Computed values

Task: estimate the r²SCAN result for Ca2Fe3CoSi2P2 in C2.
Answer: average distance between Co and its 4 nearest neighbours 2.229 Å and average distance between Fe and its 4 nearest neighbours 2.212 Å